Calculated properties

Compound; Symmetry; Case; Method; Shear modulus (Hill average) [GPa]; Young's modulus (Hill average) [GPa]; Elastic constant C11 [GPa]; Elastic constant C12 [GPa]; Elastic constant C13 [GPa]; Elastic constant C33 [GPa]
Cs2Al2BiAsH2; P3m1, no. 156; m/n superlattice, m = 1, n = 1; GGA-PBEsol; 15.74; 39.92; 63.37; 23.39; 15.07; 36.70
AgCu; R-3m, no. 166; -; PET-OMat-S (machine-learned potential); 28.47; 78.42; 153.2; 86.55; 77.65; 168.2